Calculated properties

Task: estimate the r2SCAN+rVV10 result for rhombohedral Ba2BiBr [R-3m, #166] (gap: own, wavelength: 2000, thickness: 500).
Answer: calculated absorption onset offset E_onset − Eg 0.13 eV, calculated EP at the smallest direct gap 0.66 eV, difference in optical absorption threshold between polarizations 0.22 eV, absorption coefficient at 2000 nm 0.00 per μm, maximum theoretical power conversion efficiency (PCE) of a solar absorber layer 500 nm thick 27.7 % and real refractive index (2000 nm) 2.81